DFT results

HfTi7 (space group P63/mmc)
functional: r2SCAN meta-GGA
modulus of rigidity: 39 GPa
Young's modulus: 104 GPa

Nb2Mn (space group I4/mmm)
functional: r2SCAN meta-GGA
modulus of rigidity: 75 GPa
Young's modulus: 202 GPa